Calculated properties

| Formula | Symmetry | Case | Theory | Ballistic conductance per unit area across the (001) plane [×10¹⁵ S/m²] | Ballistic conductance per unit area across the (100) plane [×10¹⁵ S/m²] | Ballistic conductance per unit area across the (010) plane [×10¹⁵ S/m²] | Ballistic conductance per unit area across the (110) plane [×10¹⁵ S/m²] | Ballistic conductance per unit area across the (101) plane [×10¹⁵ S/m²] | Ballistic conductance per unit area across the (011) plane [×10¹⁵ S/m²] |
|---|---|---|---|---|---|---|---|---|---|
| NiMg<sub>2</sub>La | Cmcm, No. 63 | r²SCAN geometry, a < c < b setting | r2SCAN + spin-orbit coupling | 0.340 | 0.482 | 0.245 | 0.456 | 0.458 | 0.315 |